Calculated properties

- bare α-Al2O3(0001), Ga atom (bonded to 3 Cl, and to 3 O of the surface) of intact adsorbed GaCl3, coverage 0.73 per nm²: r2SCAN+rVV10 bonded Ga–Cl distance 2.39 Å, adsorbate–surface Ga–O bond length 1.98 Å, height relative to the topmost heavy atom of the surface before adsorption 1.2 Å